Simulation summary

When RhP4 (Immm) (with the lattice vectors of CoP4) is calculated with PBE+D3(BJ), the average nearest-neighbor distance is 2.317 Å and the average Rh-site bond length (8 nearest neighbors) is 2.453 Å.
We ran PBEsol on Hg3Zn3S5Se (P3m1) (+2% biaxial strain in the (0001) plane, other dimensions held) and found that its average nearest-neighbor distance is 2.432 Å, its shortest Se–neighbor distance in the first coordination shell is 2.462 Å and its first-shell Se bond distance (max.) is 2.627 Å.
When HfZrTi2O8 (Cmm2) ([100] axis strained by +1%, remaining dimensions unchanged) is calculated with r²SCAN, the average nearest-neighbor distance is 1.979 Å, the shortest Zr–neighbor distance in the first coordination shell is 2.081 Å and the first-shell Zr bond distance (max.) is 2.107 Å.
When a two-dimensional structure of SbNbC2 (in-plane uniaxial ε = -2.4%, ⊥ shortest lattice translation) is calculated with PBEsol, the average nearest-neighbor distance is 2.074 Å, the z_max − z_min of the atomic positions is 3.678 Å, the shortest Nb–neighbor distance in the first coordination shell is 2.001 Å, the first-shell Nb bond distance (max.) is 2.103 Å and the in-plane transverse strain is 1.063 %.